Computed values

CoPTe (space group Pca21), (100) facet, 11.6 Å film by SevenNet-0 (machine-learned potential) => surface energy γ 0.4 J/m2
Ti3IrCo2 (space group P-3m1), (10-10) surface, 3.7 Å film by DFT-r2SCAN (remark: doubtful) => electronic DOS in a window of about ±0.2 eV centered on the Fermi energy 0.716 states/eV per atom, spin polarization around the Fermi energy -20.91 %, maximum site-projected spin moment 1.517 μ_B
AgInTe2 (space group I-42d), substitutional Mo on the Ag site (Mo_Ag), 25% Mo by DFT-r2SCAN (remark: doubtful: the run may have ended in a false, metastable or unconverged electronic or spin state) => total magnetization of the cell 0.981 μ_B, maximum site-projected spin moment 0.705 μ_B
beta-BiNbO4, substitutional Ce on the Nb site (Ce_Nb) (site 2 of 2), 1 in 4 by DFT-HSE06 (remark: doubtful: the cell isn't fully relaxed) => substitutional energy 0.6 eV
Hf3Ru4Al (space group Pmmm) by DFT-HSE06 => enthalpy of formation -1.0 eV per atom
wolframite-type MgMoO4, (010) facet, 17.1 Å film by DFT-r2SCAN => ionization potential 7.1 eV
LiAgCu16 (space group C2/m) by PET-MAD-S 1.6 (machine-learned potential) => enthalpy of formation 0.0 eV per atom
Ni12AgSn3 (space group P4/mmm) by PBEsol+DMFT => max. long-lived d moment (PM state) 0.334 μ_B, largest unscreened (instantaneous) d-shell local moment 1.024 μ_B